First-principles data

crystal & symmetry & case & theory & remark & result \\
\hline
In3GaSb4 & P-43m & gap: G0W0, wavelength: 365, period: 100, width: 30, height: 150 & Meep, on r2SCAN+rVV10 with the gap of G0W0@r2SCAN & - & polarization extinction ratio (PER) of the wire grid at 365 nm 42.0 dB; transmission of the wire grid at 365 nm 58 % \\
MnGaAl$_{2}$ & I4/mmm & - & Meep, on r2SCAN & - & polarization extinction ratio (PER) of the wire grid at 365 nm 37.2 dB; transmission of the wire grid at 365 nm 68 % \\
Sc$_{6}$NiTe$_{2}$ & P-62m & - & Meep, on r2SCAN & - & polarization extinction ratio (PER) of the wire grid at 365 nm 24.7 dB; transmission of the wire grid at 365 nm 65 % \\
TiGaSi & Cmcm & gap: HSE06, wavelength: 365, period: 100, width: 30, height: 150 & an index that was given by hand & with an index that was given by hand & polarization extinction ratio (PER) of the wire grid at 365 nm 35.2 dB; transmission of the wire grid at 365 nm 68 %; thin-film refractive index (n) at λ = 365 nm 2.64; film extinction coefficient at 365 nm 3.46 \\
iridium monosilicide & P2$_{1}$3 & - & Meep, on r2SCAN & - & polarization extinction ratio (PER) of the wire grid at 365 nm 40.0 dB; transmission of the wire grid at 365 nm 62 % \\
SrBiMn2O6 & I4mm & - & Meep, on r2SCAN & - & polarization extinction ratio (PER) of the wire grid at 365 nm 4.9 dB; transmission of the wire grid at 365 nm 88 % \\
ordered In$_{0.75}$Ga$_{0.25}$P & P-43m & - & Meep, on r2SCAN+rVV10 with the gap of HSE06 & - & polarization extinction ratio (PER) of the wire grid at 365 nm 21.1 dB; transmission of the wire grid at 365 nm 69 % \\
SrPdSnSb & Cmcm & - & Meep, on r2SCAN+rVV10 & - & polarization extinction ratio (PER) of the wire grid at 365 nm 18.5 dB; transmission of the wire grid at 365 nm 63 % \\
SrNi$_{4}$O$_{8}$ & C2/m & - & Meep, on r2SCAN+U with the gap of HSE06 & - & polarization extinction ratio (PER) of the wire grid at 365 nm 3.2 dB; transmission of the wire grid at 365 nm 91 % \\
KBa$_{3}$Bi$_{4}$O$_{12}$ & Pmm2 & - & Meep, on r2SCAN & - & polarization extinction ratio (PER) of the wire grid at 365 nm 4.8 dB; transmission of the wire grid at 365 nm 77 % \\
GdY2Ni9 & R-3m & - & Meep, on r2SCAN & - & polarization extinction ratio (PER) of the wire grid at 365 nm 26.1 dB; transmission of the wire grid at 365 nm 67 % \\
HfS & P4/nmm & - & Meep, on r2SCAN & - & polarization extinction ratio (PER) of the wire grid at 365 nm 23.4 dB; transmission of the wire grid at 365 nm 65 % \\